Q: What does DFT-PBEsol give for trigonal Nb2O6Sn in P-3m1 (at 2 GPa)?
A: The computed direct gap E_g,dir is 1.182 eV.

Q: What does rev-vdW-DF2 give for trigonal ordered In0.25Ga0.75S in P3m1 (+1% biaxial strain in the (0001) plane)?
A: The average volume per atom is 23 Å³ per atom.

Q: What does PET-MAD-S 1.6 (machine-learned potential) give for rhombohedral ordered Sc0.8Al0.2N in R-3m (-2.4% uniaxial strain along [0001])?
A: The average volume per atom is 10 Å³ per atom.

Task: estimate the DFT (LDA) result for cubic Ba2PSbSe6 in Fm-3m.
Answer: mean density of states in a window of roughly ±0.2 eV centred on E_F 0.657 states/eV per atom